formula, case, functional, remark, result
5-layer stack of BN in Ab Bc Ab Bc Ab stacking, "site order: bottom to top, uppercase = anion", rev-vdW-DF2 with spin-orbit coupling, not checked against measurements, E_v(K) vs. top-surface vacuum level -6.036 eV; contribution of layer 1 from the bottom to the valence band maximum 48 %; contribution of layer 2 from the bottom to the valence band maximum 0.00 %; contribution of layer 3 from the bottom to the valence band maximum 4 %; contribution of layer 4 from the bottom to the valence band maximum 0.00 %; contribution of layer 5 from the bottom to the valence band maximum 48 %
single MoS2 sheet on a polar monolayer Al2Se3 substrate of the α-In2Se3 structure type, "√3×√3 polar layer rotated 30° and strained to the 2×2 MoS2 lattice, with its polarization and tetrahedrally coordinated side toward the overlayer", r2SCAN+rVV10, not checked against measurements, valence band maximum relative to the vacuum above (at 0.29 of the way from Γ to K in the supercell's folded zone) -4.743 eV; contribution of layer 1 from the bottom to the valence band maximum 100 %; contribution of layer 2 from the bottom to the valence band maximum 0.00 %; conduction band minimum relative to the vacuum above (at K in the supercell's folded zone) -4.383 eV; CBM weight on layer 1 from the bottom 0.00 %; CBM weight on layer 2 from the bottom 100 %
3R-stacked bilayer MoS2 (AbA BcB), "anion sites in capitals, lowest plane first, at a biaxial strain of +2%", LDA, not checked against measurements, valence band maximum with respect to the top-surface vacuum level -5.510 eV; conduction band minimum relative to the top vacuum level -4.727 eV
3-layer stack of InSe in AbbA BaaB AbbA stacking, "site order: bottom to top, uppercase = anion", optB86b-vdW, not checked against measurements, valence band maximum with respect to the top-surface vacuum level -5.708 eV; conduction band minimum relative to the top vacuum level -4.878 eV
a parallel bilayer of PtS2 in AbC AbC stacking, "sites lettered from the bottom, anions in capitals", rev-vdW-DF2 with spin-orbit coupling, not checked against measurements, "VB maximum position w.r.t. the vacuum above the slab (at 0.23 of the Γ→K segment) -5.840 eV; contribution of layer 1 from the bottom to the valence band maximum 50 %; contribution of layer 2 from the bottom to the valence band maximum 50 %; conduction band edge at a fraction 0.54 of the Γ→M path, referenced to the vacuum level above the slab -4.968 eV; CBM weight on layer 1 from the bottom 50 %; CBM weight on layer 2 from the bottom 50 %"
AbC AcB-stacked antiparallel bilayer HfS2, "anion sites in capitals, lowest plane first, at a biaxial strain of +2%", rev-vdW-DF2, not checked against measurements, valence band maximum with respect to the top-surface vacuum level -6.616 eV; conduction band minimum relative to the top vacuum level -5.268 eV
MoSe2/WSe2/MoSe2 trilayer with AbA CaC AbA stacking, "anion positions in capital letters, lowest plane first, strained to remove the lattice mismatch", r2SCAN+rVV10, not checked against measurements, energy of the valence band top at the Gamma point measured from the vacuum level above -5.226 eV; contribution of layer 1 from the bottom to the valence band maximum 19 %; contribution of layer 2 from the bottom to the valence band maximum 63 %; contribution of layer 3 from the bottom to the valence band maximum 19 %; K-point conduction-band minimum (CBM) measured from the upper-surface vacuum level -4.007 eV; CBM weight on layer 1 from the bottom 50 %
a 5-layer stack of WSe2 in AbA BcB CaC AbA BaB stacking, "sites lettered from the bottom, anions in capitals", rev-vdW-DF2, not checked against measurements, valence band maximum with respect to the top-surface vacuum level -5.126 eV; conduction band minimum relative to the top vacuum level -4.097 eV
monolayer H-WTe2 on a polar monolayer of α-In2Se3, "2×2 on √3×√3 cells, rotated by 30°, the polar layer strained to fit, the polar layer's dipole towards H-WTe2, which lies on its fourfold side", HSE06 on r2SCAN+rVV10 geometries, not checked against measurements, valence band maximum relative to the vacuum above (at K in the supercell's folded zone) -5.004 eV; contribution of layer 1 from the bottom to the valence band maximum 0.00 %; contribution of layer 2 from the bottom to the valence band maximum 100 %; energy of the conduction band bottom at the supercell zone center relative to the top-side vacuum -4.000 eV; CBM weight on layer 1 from the bottom 92 %; CBM weight on layer 2 from the bottom 8 %
an antiparallel bilayer of SnS2 on H-MoTe2 in AbA BaC stacking, "sites lettered from the bottom, anions in capitals, strained to a common lattice", HSE06 on r2SCAN+rVV10 geometries, not checked against measurements, E_v(K) vs. top-surface vacuum level -5.354 eV; contribution of layer 1 from the bottom to the valence band maximum 100 %; contribution of layer 2 from the bottom to the valence band maximum 0.00 %; energy of the conduction band bottom at M with the top-side vacuum level set to zero -4.855 eV; CBM weight on layer 1 from the bottom 4 %; CBM weight on layer 2 from the bottom 96 %
parallel heterobilayer of PtSe2 on SnS2 with AbC AbC stacking, "anion positions in capital letters, lowest plane first, strained to remove the lattice mismatch", HSE06 on r2SCAN+rVV10 geometries, not checked against measurements, energy of the valence band top at the Gamma point measured from the vacuum level above -6.067 eV; contribution of layer 1 from the bottom to the valence band maximum 0.00 %; contribution of layer 2 from the bottom to the valence band maximum 100 %; energy of the conduction band bottom at M with the top-side vacuum level set to zero -5.052 eV; CBM weight on layer 1 from the bottom 96 %; CBM weight on layer 2 from the bottom 4 %
5-layer MoSe2 slab with the stacking sequence AbA-BcB-CaC-AbA-BcB, "site order: bottom to top, uppercase = anion", rev-vdW-DF2 with spin-orbit coupling, not checked against measurements, energy of the valence band top at the Gamma point measured from the vacuum level above -5.288 eV; contribution of layer 1 from the bottom to the valence band maximum 0.00 %; contribution of layer 2 from the bottom to the valence band maximum 5 %; contribution of layer 3 from the bottom to the valence band maximum 25 %; contribution of layer 4 from the bottom to the valence band maximum 50 %; contribution of layer 5 from the bottom to the valence band maximum 20 %
3-layer stack of MoSi2N4 in AbBcBbA BcCaCcB AbBcBbA stacking, "site order: bottom to top, uppercase = anion", rev-vdW-DF2, not checked against measurements, valence band maximum with respect to the top-surface vacuum level -5.557 eV; conduction band minimum relative to the top vacuum level -3.968 eV
a bilayer of MoSSe (S-Mo-Se from the bottom) on WSe2 in AbA CaC stacking, "sites lettered from the bottom, anions in capitals, strained to a common lattice", LDA, not checked against measurements, valence band maximum with respect to the top-surface vacuum level -4.692 eV; conduction band minimum relative to the top vacuum level -3.943 eV
"a stack of α-In2Se3-type Ga2Se3 (fourfold side down), α-In2Se3-type Ga2Se3 (fourfold side up) and α-In2Se3-type Ga2Se3 (fourfold side down) (bottom to top) in AbBcA BaCcB CaAbC stacking", "sites lettered from the bottom, anions in capitals", rev-vdW-DF2, not checked against measurements, valence band maximum with respect to the top-surface vacuum level -6.139 eV; conduction band minimum relative to the top vacuum level -5.544 eV
parallel-stacked bilayer H-MoTe2 (AbA BcB), "1 GPa pressure applied perpendicular to the layers, first letter is the lowest site, anion sites in capitals", LDA, not checked against measurements, valence band maximum with respect to the top-surface vacuum level -4.961 eV; conduction band minimum relative to the top vacuum level -4.133 eV